| crystal | space group | case | functional | calculated widest DOS gap near the Fermi level EF [eV] | calculated gap between the highest occupied and lowest unoccupied levels [eV] |
|---|---|---|---|---|---|
| InGa2Al5N8 | Pmm2 | neutral Al vacancy (site 4 of 4), 32-atom cell | r²SCAN+rVV10 | 2.386 | 0.000 |